{"compound": "RhPt4Cu2", "space_group": "R-3m", "method": "r2SCAN", "volume [Å³/atom]": 14.1}
{"compound": "Co16Si15As", "space_group": "R3", "method": "r2SCAN", "net magnetic moment [μB/atom]": 0.09}